r2SCAN meta-GGA run on ScAgSn (P63mc) finished: density = 6.99 g/cm³, energy above competing phases = -50 meV/atom, cohesive energy = 3.89 eV/atom, states at Fermi level = 0.17 per eV per atom
HSE06 hybrid DFT run on rubidium nickel palladium fluoride (Rb2NiPdF6) (I4/mmm) finished: largest atomic moment = 1.73 μB, magnetisation = 0.00 T, lead of parallel spins over the best other order = -5 meV per magnetic atom
r2SCAN meta-GGA run on barium uranium fluoride (BaUF6) (C2) finished: density = 6.97 g/cm³, energy above competing phases = -9 meV/atom, cohesive energy = 5.72 eV/atom
r2SCAN meta-GGA run on LaGa(BO3)2 (R-3c) finished: calculated band gap = 5.01 eV
HSE06 hybrid DFT run on LaYPdTe2S (Cmcm) finished: calculated band gap = 0.78 eV
DFT (PBE) run on BiMgO2I (P4mm) finished: volume = 21.6 Å³/atom
r2SCAN meta-GGA run on wurtzite GaN (P63mc) finished: net magnetic moment = 0.00 μB/atom
DFT (PBE) run on BiI3 (R-3) finished: formation energy = -0.49 eV/atom; vs lab value: BiI3 (trigonal, D0_5 type, R-3): formation enthalpy = -150.6 kJ/mol (298.15 K)